Relaxed structures from a DFT study of interstitial Ag at the Cd core of the Frank partial of interstitial type in CdTe (F-43m)

They can include metastable forms and reference structures, such as a clean host or a free molecule. Learned potentials proposed many of the starting structures, and made any amorphous part.

Carriers that the clean core traps (312 Cd and 312 Te atoms, charge -1, net moment 1 μB), relaxed in r2SCAN:
624
Lattice="24.1519 -24.6526 0.0031 23.9229 24.6526 -0.1369 0 0 18.5481" pbc="T T T"
Cd 41.651 2.276 -0.108
Te 33.54 3.316 -0.063
Cd 35.854 5.042 -0.061
Te 19.856 7.138 -0.051
Te 28.044 7.088 -0.084
Cd 22.578 8.01 -0.068
Cd 30.719 8.106 -0.107
Te 22.671 10.864 -0.089
Cd 25.364 11.792 -0.104
Cd 17.402 12.182 -0.067
Te 27.927 -15.613 -0.027
Cd 30.619 -14.763 -0.017
Te 14.689 -12.54 -0.001
Te 30.626 -11.942 -0.027
Te 22.634 -11.826 -0.028
Cd 17.25 -11.26 -0.015
Cd 33.395 -11.335 -0.034
Cd 25.304 -10.849 -0.03
Te 33.352 -8.481 -0.03
Te 17.356 -8.414 -0.014
Cd 12.054 -8.164 0.015
Te 25.336 -8.008 -0.03
Cd 36.133 -7.946 -0.015
Cd 19.93 -7.163 -0.025
Cd 28.04 -7.108 -0.028
Te 12.219 -5.34 0.038
Cd 6.771 -5.099 0.011
Te 36.08 -5.065 0.025
Te 19.958 -4.303 -0.023
Te 28.098 -4.257 -0.025
Cd 30.838 -3.426 -0.017
Cd 22.63 -3.304 -0.026
Te 6.721 -2.28 0.003
Te 30.853 -0.539 0.011
Te 22.609 -0.447 -0.031
Cd 17.044 0.324 -0.025
Cd 33.581 0.352 -0.012
Cd 25.328 0.461 -0.021
Te 17.002 3.329 0.029
Te 25.303 3.314 -0.045
Cd 28.025 4.231 -0.049
Cd 19.727 4.253 -0.026
Te 11.85 8.536 0.032
Cd 14.686 8.762 -0.011
Te 14.625 11.639 -0.034
Cd 11.82 5.772 0.352
Cd 37.735 1.981 1.096
Cd 40.497 -1.373 2.007
Te 43.118 -2.34 2.11
Cd 13.646 -1.025 2.103
Te 8.122 1.571 2.076
Cd 45.495 2.393 2.126
Cd 24.128 23.227 2.142
Te 40.239 -5.802 2.184
Cd 42.991 -5.146 2.167
Te 16.002 -4.684 2.236
Cd 8.062 -1.226 2.232
Te 40.351 1.411 2.206
Cd 5.417 2.397 2.201
Te 37.397 4.519 2.239
Cd 39.961 5.761 2.152
Te 23.965 7.079 2.246
Te 32.102 7.18 2.211
Cd 26.667 8.016 2.235
Cd 34.56 8.676 2.157
Te 26.73 10.867 2.212
Te 34.688 11.521 2.178
Cd 21.364 11.862 2.233
Cd 29.396 11.89 2.198
Te 21.407 14.701 2.203
Te 29.457 14.743 2.184
Cd 24.098 15.601 2.193
Cd 16.083 16.034 2.219
Cd 32.045 15.955 2.182
Te 24.103 18.434 2.166
Cd 26.755 19.417 2.17
Te 24.203 -23.257 2.265
Te 21.391 -19.444 2.291
Cd 24.017 -18.423 2.287
Te 16.011 -16.075 2.309
Te 31.927 -15.743 2.285
Te 23.964 -15.596 2.29
Cd 18.608 -14.909 2.295
Cd 26.624 -14.634 2.288
Te 34.682 -12.324 2.308
Te 18.655 -12.075 2.298
Cd 13.293 -11.77 2.32
Te 26.632 -11.803 2.291
Cd 21.265 -10.927 2.291
Cd 29.337 -10.936 2.295
Te 37.425 -9.039 2.298
Te 13.435 -8.934 2.342
Te 21.308 -8.08 2.29
Te 29.359 -8.098 2.292
Cd 15.942 -7.539 2.275
Cd 32.11 -7.362 2.29
Cd 23.977 -7.08 2.291
Te 8.226 -5.87 2.302
Te 32.134 -4.492 2.301
Te 24.022 -4.23 2.287
Cd 18.551 -3.39 2.296
Cd 26.728 -3.315 2.294
Te 2.84 -2.402 2.311
Te 18.499 -0.508 2.297
Te 26.742 -0.46 2.295
Cd 29.468 0.436 2.326
Cd 21.195 0.477 2.284
Te 21.159 3.339 2.289
Te 29.432 3.301 2.272
Te 12.838 4.067 2.281
Cd 23.893 4.226 2.277
Cd 32.131 4.278 2.25
Cd 15.614 4.571 2.293
Te 5.059 5.21 2.272
Cd 7.712 6.096 2.299
Te 15.824 7.5 2.296
Cd 18.573 8.209 2.274
Te 18.637 11.074 2.251
Cd 13.342 12.744 2.289
Cd 10.805 -4.609 2.364
Cd 34.918 -3.825 2.361
Te 34.879 -0.885 2.352
Cd 10.541 9.505 2.369
Te 10.866 -1.779 2.463
Cd 37.065 0.021 3.991
Te 39.048 -2.045 4.334
Cd 44.39 -1.416 4.439
Cd 25.504 -22.237 4.536
Cd 38.91 -4.832 4.502
Te 3.995 1.444 4.472
Te 44.289 1.392 4.456
Te 41.389 5.074 4.48
Cd 11.852 5.486 4.522
Te 35.959 7.909 4.477
Cd 30.72 8.104 4.53
Cd 38.491 9.263 4.491
Te 22.687 10.869 4.546
Te 30.763 10.976 4.517
Cd 25.377 11.8 4.53
Cd 33.298 12.315 4.5
Te 25.429 14.644 4.508
Te 17.372 15.009 4.539
Cd 28.091 15.642 4.5
Cd 20.116 15.709 4.519
Te 20.129 18.529 4.487
Te 28.103 18.48 4.478
Cd 22.812 19.417 4.487
Te 22.865 22.245 4.461
Te 25.305 -19.411 4.596
Cd 20.078 -18.525 4.615
Cd 27.947 -18.442 4.595
Te 20.007 -15.712 4.616
Te 27.929 -15.618 4.598
Cd 30.624 -14.774 4.598
Cd 22.637 -14.655 4.611
Te 14.697 -12.549 4.631
Te 30.628 -11.949 4.609
Te 22.632 -11.822 4.613
Cd 33.39 -11.31 4.637
Cd 17.248 -11.245 4.606
Cd 25.303 -10.849 4.611
Te 9.506 -9.501 4.641
Te 33.353 -8.463 4.616
Te 17.341 -8.398 4.589
Te 25.337 -8.008 4.611
Cd 36.136 -7.94 4.622
Cd 19.926 -7.175 4.608
Cd 28.042 -7.107 4.614
Cd 6.793 -5.073 4.593
Te 19.967 -4.315 4.596
Te 28.096 -4.256 4.616
Cd 14.687 -3.915 4.627
Cd 30.838 -3.429 4.62
Cd 22.636 -3.305 4.601
Te 6.832 -2.248 4.568
Cd 4.157 -1.372 4.599
Te 22.621 -0.449 4.594
Cd 17.08 0.423 4.619
Cd 33.575 0.354 4.631
Cd 25.336 0.462 4.61
Cd 41.637 2.274 4.56
Cd 9.037 2.368 4.632
Te 25.308 3.315 4.596
Te 33.54 3.318 4.573
Te 16.973 3.376 4.599
Cd 28.029 4.232 4.59
Cd 19.712 4.262 4.6
Cd 35.85 5.055 4.577
Te 9.014 5.178 4.597
Te 19.88 7.147 4.584
Te 28.045 7.089 4.554
Cd 22.597 8.014 4.566
Te 11.834 8.357 4.605
Cd 14.643 8.738 4.622
Te 14.601 11.619 4.603
Cd 17.377 12.172 4.565
Cd 12.039 -8.148 4.662
Te 12.158 -5.323 4.728
Te 36.084 -5.059 4.665
Te 14.576 -1.066 4.685
Te 30.849 -0.541 4.652
Cd 11.483 -1.047 5.092
Te 11.734 1.761 5.206
Cd 37.717 1.992 5.66
Cd 40.486 -1.374 6.652
Te 40.23 -5.804 6.821
Cd 42.982 -5.147 6.807
Te 43.106 -2.34 6.756
Te 7.627 1.404 6.831
Cd 45.566 2.385 6.754
Cd 39.948 5.765 6.791
Cd 34.559 8.671 6.802
Te 34.687 11.514 6.819
Cd 29.391 11.879 6.836
Te 21.425 14.726 6.838
Te 29.438 14.729 6.824
Cd 24.117 15.616 6.827
Cd 32.018 15.94 6.817
Te 24.127 18.447 6.801
Cd 26.785 19.428 6.797
Cd 24.156 23.245 6.759
Te 24.285 -23.235 6.885
Te 21.399 -19.453 6.927
Te 29.215 -19.394 6.92
Cd 24.02 -18.426 6.913
Te 31.921 -15.729 6.92
Te 23.973 -15.599 6.924
Cd 18.599 -14.897 6.929
Cd 26.638 -14.644 6.923
Te 34.687 -12.393 6.929
Te 18.642 -12.062 6.93
Te 26.635 -11.81 6.927
Cd 21.257 -10.926 6.931
Cd 29.339 -10.941 6.928
Te 37.418 -9.044 6.935
Te 21.3 -8.078 6.93
Te 29.364 -8.1 6.93
Cd 15.97 -7.614 6.934
Cd 32.114 -7.349 6.938
Cd 23.97 -7.077 6.927
Te 8.135 -5.894 6.942
Te 16.093 -4.768 6.916
Te 32.143 -4.481 6.941
Te 24.012 -4.227 6.927
Cd 18.595 -3.375 6.915
Cd 26.719 -3.314 6.932
Te 2.873 -2.388 6.903
Te 18.542 -0.501 6.912
Te 26.733 -0.459 6.937
Cd 21.223 0.484 6.911
Te 40.303 1.407 6.851
Cd 5.039 2.448 6.879
Te 21.154 3.344 6.917
Te 29.432 3.3 6.911
Cd 23.887 4.229 6.91
Cd 32.131 4.276 6.889
Te 37.391 4.505 6.871
Cd 7.75 6.117 6.917
Te 23.966 7.081 6.888
Te 32.1 7.178 6.85
Te 15.906 7.568 6.919
Cd 26.667 8.014 6.873
Cd 18.637 8.276 6.902
Cd 10.561 9.405 6.92
Te 26.725 10.863 6.852
Te 18.669 11.128 6.883
Cd 21.398 11.891 6.864
Cd 13.333 12.741 6.924
Cd 16.076 16.031 6.856
Te 16.004 -16.071 6.95
Cd 13.295 -11.789 6.95
Te 13.441 -8.957 6.967
Cd 10.67 -4.592 7.037
Cd 34.927 -3.805 6.999
Cd 8.077 -1.387 6.955
Te 34.91 -0.863 6.986
Cd 29.46 0.434 6.965
Cd 15.827 4.591 6.963
Te 13.019 4.81 7.03
Te 10.728 -1.866 7.582
Te 11.91 1.849 7.963
Cd 37.069 0.037 8.677
Te 14.568 -0.962 8.811
Cd 9.273 2.425 8.842
Te 39.042 -2.05 8.979
Cd 38.908 -4.838 9.145
Cd 44.411 -1.417 9.07
Te 44.306 1.393 9.067
Te 41.393 5.074 9.109
Te 35.963 7.9 9.117
Cd 38.487 9.271 9.136
Cd 33.296 12.319 9.138
Cd 28.08 15.63 9.144
Te 20.139 18.538 9.121
Te 28.076 18.466 9.13
Cd 22.823 19.426 9.115
Te 22.891 22.254 9.08
Te 25.291 -19.401 9.239
Cd 20.081 -18.522 9.244
Cd 27.935 -18.435 9.237
Te 20.005 -15.709 9.245
Te 27.933 -15.613 9.246
Cd 30.632 -14.772 9.244
Cd 22.638 -14.66 9.241
Te 30.63 -11.948 9.247
Te 22.633 -11.826 9.245
Cd 33.401 -11.345 9.246
Cd 25.303 -10.85 9.243
Te 33.354 -8.488 9.248
Te 25.335 -8.009 9.243
Cd 19.927 -7.164 9.249
Cd 28.04 -7.108 9.245
Te 28.097 -4.257 9.249
Cd 14.674 -3.793 9.161
Cd 22.63 -3.303 9.248
Te 22.609 -0.446 9.243
Cd 17.05 0.334 9.24
Te 3.917 1.43 9.241
Cd 41.653 2.276 9.166
Te 25.302 3.315 9.232
Te 33.54 3.316 9.212
Cd 28.024 4.231 9.227
Cd 19.722 4.261 9.24
Cd 35.855 5.041 9.215
Te 9.056 5.203 9.219
Te 19.881 7.147 9.221
Te 28.043 7.088 9.195
Cd 22.597 8.014 9.211
Cd 30.718 8.104 9.17
Cd 14.679 8.762 9.219
Te 22.682 10.869 9.187
Te 30.763 10.976 9.156
Te 14.627 11.647 9.236
Cd 25.373 11.795 9.172
Cd 17.401 12.193 9.204
Te 25.419 14.637 9.15
Te 17.383 15.026 9.177
Cd 20.129 15.719 9.157
Cd 25.443 -22.225 9.252
Te 14.686 -12.542 9.28
Cd 17.249 -11.265 9.26
Te 9.508 -9.498 9.269
Te 17.355 -8.419 9.26
Cd 12.059 -8.179 9.296
Cd 36.132 -7.945 9.26
Te 12.222 -5.362 9.303
Cd 6.768 -5.104 9.281
Te 36.08 -5.064 9.3
Te 19.957 -4.303 9.251
Cd 30.838 -3.426 9.257
Te 6.709 -2.29 9.27
Cd 4.057 -1.387 9.26
Te 30.852 -0.539 9.286
Cd 33.58 0.352 9.262
Cd 25.327 0.462 9.254
Te 17.006 3.34 9.271
Te 11.846 8.538 9.304
Cd 11.851 5.742 9.438
Cd 37.738 1.981 10.371
Cd 40.499 -1.373 11.283
Cd 13.655 -1.024 11.343
Te 8.042 1.554 11.314
Cd 42.99 -5.147 11.443
Te 43.119 -2.34 11.386
Cd 45.494 2.393 11.407
Cd 39.963 5.76 11.427
Cd 34.56 8.677 11.434
Te 24.103 18.435 11.442
Cd 26.757 19.416 11.447
Cd 24.126 23.228 11.421
Te 29.208 -19.434 11.546
Te 40.238 -5.804 11.46
Te 16.012 -4.703 11.519
Cd 8.044 -1.236 11.499
Te 40.354 1.411 11.481
Cd 5.356 2.404 11.462
Te 29.431 3.301 11.547
Te 12.845 4.122 11.492
Cd 32.13 4.278 11.525
Te 37.398 4.518 11.515
Cd 15.627 4.578 11.519
Cd 7.719 6.09 11.518
Te 23.965 7.079 11.532
Te 32.102 7.18 11.488
Te 15.83 7.507 11.544
Cd 26.667 8.016 11.514
Cd 18.577 8.214 11.53
Te 26.731 10.867 11.491
Te 18.638 11.077 11.521
Te 34.687 11.522 11.458
Cd 21.366 11.863 11.502
Cd 29.396 11.892 11.474
Te 21.407 14.702 11.477
Te 29.458 14.745 11.459
Cd 24.098 15.602 11.467
Cd 16.08 16.032 11.496
Cd 32.045 15.96 11.453
Te 24.202 -23.255 11.552
Te 21.39 -19.444 11.566
Cd 24.016 -18.423 11.561
Te 16.012 -16.076 11.585
Te 31.926 -15.749 11.56
Te 23.964 -15.596 11.563
Cd 18.608 -14.908 11.57
Cd 26.625 -14.635 11.557
Te 34.683 -12.346 11.592
Te 18.654 -12.075 11.575
Cd 13.291 -11.769 11.603
Te 26.632 -11.804 11.563
Cd 21.264 -10.928 11.564
Cd 29.336 -10.937 11.562
Te 37.423 -9.043 11.573
Te 13.431 -8.933 11.633
Te 21.307 -8.08 11.564
Te 29.359 -8.098 11.565
Cd 15.945 -7.556 11.555
Cd 32.111 -7.364 11.563
Cd 23.976 -7.08 11.564
Te 8.228 -5.865 11.574
Cd 10.807 -4.596 11.611
Te 32.134 -4.494 11.575
Te 24.021 -4.23 11.561
Cd 34.918 -3.826 11.636
Cd 18.553 -3.391 11.57
Cd 26.727 -3.315 11.568
Te 2.838 -2.402 11.589
Te 34.879 -0.886 11.626
Te 18.499 -0.508 11.569
Te 26.742 -0.46 11.57
Cd 29.467 0.436 11.6
Cd 21.196 0.478 11.559
Te 21.154 3.339 11.56
Cd 23.89 4.226 11.552
Cd 10.544 9.475 11.637
Cd 13.338 12.74 11.553
Te 10.864 -1.758 11.713
Cd 37.065 0.022 13.261
Te 39.047 -2.046 13.607
Cd 44.39 -1.418 13.716
Te 44.292 1.391 13.737
Cd 11.782 5.481 13.696
Te 22.864 22.241 13.738
Cd 25.509 -22.24 13.824
Cd 38.909 -4.833 13.776
Te 6.832 -2.251 13.847
Te 4.001 1.441 13.768
Cd 41.639 2.273 13.836
Cd 8.97 2.369 13.824
Te 33.541 3.318 13.847
Te 41.391 5.072 13.755
Te 28.045 7.089 13.832
Te 35.961 7.909 13.753
Cd 22.579 8.009 13.845
Cd 30.72 8.107 13.806
Cd 14.645 8.732 13.85
Cd 38.493 9.263 13.767
Te 22.676 10.864 13.821
Te 30.764 10.981 13.793
Cd 25.369 11.796 13.807
Cd 17.372 12.158 13.836
Cd 33.296 12.325 13.777
Te 25.426 14.641 13.783
Te 17.366 14.995 13.815
Cd 28.09 15.64 13.776
Cd 20.111 15.701 13.795
Te 20.126 18.521 13.762
Te 28.107 18.479 13.755
Cd 22.81 19.412 13.763
Te 25.305 -19.413 13.871
Cd 20.08 -18.526 13.891
Cd 27.945 -18.441 13.864
Te 20.008 -15.713 13.891
Te 27.923 -15.618 13.873
Cd 30.614 -14.767 13.857
Cd 22.638 -14.656 13.884
Te 14.7 -12.549 13.909
Te 30.626 -11.944 13.882
Te 22.632 -11.823 13.886
Cd 33.39 -11.313 13.908
Cd 17.25 -11.244 13.885
Cd 25.303 -10.849 13.883
Te 9.503 -9.488 13.917
Te 33.352 -8.467 13.891
Te 17.343 -8.398 13.874
Cd 12.029 -8.119 13.942
Te 25.337 -8.008 13.884
Cd 36.135 -7.944 13.897
Cd 19.928 -7.176 13.883
Cd 28.041 -7.108 13.885
Cd 6.8 -5.078 13.871
Te 36.082 -5.063 13.94
Te 19.967 -4.316 13.872
Te 28.096 -4.256 13.889
Cd 14.683 -3.93 13.895
Cd 30.838 -3.428 13.892
Cd 22.637 -3.305 13.876
Cd 4.152 -1.378 13.877
Te 14.577 -1.076 13.935
Te 30.85 -0.54 13.925
Te 22.619 -0.449 13.87
Cd 17.091 0.417 13.892
Cd 33.576 0.354 13.905
Cd 25.336 0.461 13.885
Te 25.306 3.314 13.871
Te 16.956 3.368 13.858
Cd 28.028 4.232 13.865
Cd 19.708 4.253 13.871
Cd 35.851 5.055 13.852
Te 8.971 5.176 13.869
Te 19.855 7.138 13.856
Te 11.836 8.325 13.904
Te 14.593 11.606 13.874
Te 12.133 -5.287 14.007
Te 11.72 1.784 14.217
Cd 11.539 -1.074 14.335
Cd 37.717 1.992 14.931
Cd 40.484 -1.376 15.926
Te 43.103 -2.345 16.03
Cd 45.573 2.384 16.033
Cd 24.156 23.242 16.036
Te 40.227 -5.81 16.095
Cd 42.979 -5.152 16.081
Te 7.684 1.404 16.098
Te 40.302 1.405 16.125
Te 37.392 4.503 16.145
Cd 39.949 5.763 16.065
Te 32.103 7.18 16.124
Cd 26.661 8.015 16.148
Cd 34.56 8.676 16.075
Te 26.725 10.866 16.126
Te 34.689 11.52 16.092
Cd 21.362 11.858 16.138
Cd 29.391 11.889 16.11
Te 21.409 14.698 16.111
Te 29.448 14.742 16.098
Cd 24.101 15.6 16.101
Cd 16.074 16.025 16.13
Cd 32.027 15.969 16.094
Te 24.123 18.434 16.075
Cd 26.781 19.42 16.073
Te 24.293 -23.238 16.172
Te 21.403 -19.454 16.202
Te 29.209 -19.398 16.196
Cd 24.024 -18.427 16.189
Te 16.007 -16.073 16.224
Te 31.906 -15.707 16.194
Te 23.971 -15.6 16.199
Cd 18.6 -14.897 16.204
Cd 26.633 -14.642 16.197
Te 34.687 -12.399 16.204
Te 18.645 -12.063 16.207
Cd 13.295 -11.777 16.222
Te 26.633 -11.809 16.2
Cd 21.26 -10.926 16.205
Cd 29.334 -10.938 16.2
Te 37.416 -9.054 16.209
Te 13.439 -8.943 16.238
Te 21.303 -8.078 16.204
Te 29.363 -8.098 16.203
Cd 15.968 -7.6 16.214
Cd 32.112 -7.346 16.208
Cd 23.972 -7.077 16.201
Te 8.163 -5.856 16.223
Te 16.081 -4.75 16.2
Te 32.143 -4.479 16.213
Te 24.013 -4.227 16.201
Cd 18.595 -3.38 16.189
Cd 26.721 -3.315 16.206
Te 2.872 -2.394 16.182
Cd 8.078 -1.408 16.229
Te 18.533 -0.503 16.192
Te 26.735 -0.46 16.21
Cd 29.461 0.434 16.238
Cd 21.219 0.479 16.187
Cd 5.077 2.443 16.161
Te 21.146 3.34 16.191
Te 29.433 3.299 16.184
Cd 23.883 4.227 16.184
Cd 32.132 4.277 16.162
Cd 7.722 6.15 16.18
Te 23.957 7.079 16.163
Te 15.807 7.497 16.194
Cd 18.576 8.21 16.176
Cd 10.543 9.402 16.2
Te 18.63 11.071 16.157
Cd 13.334 12.731 16.199
Cd 10.695 -4.525 16.342
Cd 34.927 -3.805 16.273
Te 34.91 -0.863 16.259
Cd 15.883 4.538 16.252
Te 12.963 4.733 16.391
Te 10.757 -1.759 16.852
Te 12.01 2.148 16.932
Cd 37.068 0.038 17.95
Te 14.53 -0.91 18.105
Cd 9.212 2.518 18.124
Te 39.04 -2.051 18.253
Cd 44.41 -1.419 18.343
Te 44.303 1.39 18.339
Cd 38.908 -4.838 18.418
Cd 14.66 -3.751 18.434
Te 41.393 5.074 18.383
Te 35.965 7.901 18.388
Cd 38.489 9.272 18.407
Te 30.764 10.979 18.427
Cd 33.296 12.324 18.409
Te 25.417 14.635 18.423
Te 17.381 15.015 18.449
Cd 28.079 15.63 18.417
Cd 20.126 15.711 18.43
Te 20.136 18.531 18.393
Te 28.081 18.467 18.403
Cd 22.821 19.42 18.387
Te 22.888 22.248 18.354
Cd 25.475 -22.228 18.529
Te 25.297 -19.404 18.515
Cd 20.082 -18.523 18.518
Cd 27.938 -18.434 18.52
Te 20.006 -15.711 18.52
Cd 22.638 -14.66 18.517
Te 9.507 -9.491 18.542
Cd 4.061 -1.385 18.533
Te 3.957 1.434 18.525
Te 9.048 5.264 18.498
